Calculations on BiCuO₂ (P2₁/m, #11) with r²SCAN+rVV10 yield a net magnetic moment μ of 0.00 Bohr magnetons per atom.
Calculations on ZrPd (P4/nmm, #129) with r²SCAN yield a net magnetic moment μ of 0.00 Bohr magnetons per atom.
Calculations on MgTiN₂ (R3̄m, #166) with r²SCAN+rVV10 yield a net magnetic moment μ of 0.00 Bohr magnetons per atom.
Calculations on PbSi₂O₆ (C2/c, #15) with r²SCAN+rVV10 yield a net magnetic moment μ of 0.00 Bohr magnetons per atom.
With r²SCAN+rVV10, we obtain for AcOI (P4/nmm) a net magnetic moment μ of 0.00 Bohr magnetons per atom.
With r²SCAN, we obtain for Y₂Rh₃Ge (R3̄m, #166) a net magnetic moment μ of 0.00 Bohr magnetons per atom.
Calculations on rock-salt LaO (Fm-3m) with r²SCAN+rVV10 yield a net magnetic moment μ of 0.00 Bohr magnetons per atom.
With r²SCAN, we obtain for BaZnF₄ (I4₁/a, #88) a net magnetic moment μ of 0.00 Bohr magnetons per atom.
Calculations on RbLi₃ZnO₃ (Cmme, #67) with r²SCAN yield a net magnetic moment μ of 0.00 Bohr magnetons per atom.
Calculations on Hf₄Hg₄N₃ (P6̄m2, #187) with r²SCAN yield a net magnetic moment μ of 0.00 Bohr magnetons per atom.
Calculations on LaTc₃B₂ (P6/mmm, #191) with GGA-PBE yield a net magnetic moment μ of 0.00 Bohr magnetons per atom.
With r²SCAN, we obtain for Co₂Ni₃Al₄ (C2/m, #12) a net magnetic moment μ of 0.38 Bohr magnetons per atom.
Calculations on Ga₅Al(BO₃)₆ (P3̄, #147) with r²SCAN yield a net magnetic moment μ of 0.00 Bohr magnetons per atom.
With r²SCAN+rVV10, we obtain for cubic NbN a net magnetic moment μ of 0.00 Bohr magnetons per atom.
Calculations on TlAlF4 (P4/mmm) with r²SCAN yield a net magnetic moment μ of 0.00 Bohr magnetons per atom.
With r²SCAN, we obtain for ScHf₁₀N₁₂ (P3m1, #156) a net magnetic moment μ of 0.00 Bohr magnetons per atom.
With r²SCAN, we obtain for AcPd₂Zn₂ (I4/mmm, #139) a net magnetic moment μ of 0.00 Bohr magnetons per atom.
With GGA-PBEsol, we obtain for ScPdAu₂ (P4/mmm, #123) a net magnetic moment μ of 0.00 Bohr magnetons per atom.
With r²SCAN, we obtain for LaRu2BeGa2 (P4/mmm) a net magnetic moment μ of 0.00 Bohr magnetons per atom.
Calculations on UO₂(O₂) (I4/mmm, #139) with r²SCAN+rVV10 yield a net magnetic moment μ of 0.00 Bohr magnetons per atom.
Calculations on LaScS₃ (Pnma, #62) with r²SCAN+rVV10 yield a net magnetic moment μ of 0.00 Bohr magnetons per atom.
With r²SCAN+rVV10, we obtain for orthorhombic perovskite KCdF₃ a net magnetic moment μ of 0.00 Bohr magnetons per atom.
With r²SCAN, we obtain for KAc₄AsTe₄ (R3̄m, #166) a net magnetic moment μ of 0.00 Bohr magnetons per atom.
Calculations on PuIr₄B₄ (P4₂/n, #86) with r²SCAN yield a net magnetic moment μ of 0.00 Bohr magnetons per atom.